{"compound": "hexagonal W3MoS2Se6", "space_group": "P-6m2", "system": "substitutional I on the S site, 1/6 substitution", "method": "rVV10", "calculated widest gap near the Fermi level [eV]": 0.382, "calculated gap between filled and empty levels [eV]": 0.000}
{"compound": "NiTi2O5", "space_group": "Cmcm", "system": "neutral O vacancy (next to 2 Ni and 2 Ti), 48-atom cell", "method": "DFT-HSE06", "remark": "doubtful", "calculated widest gap near the Fermi level [eV]": 1.341}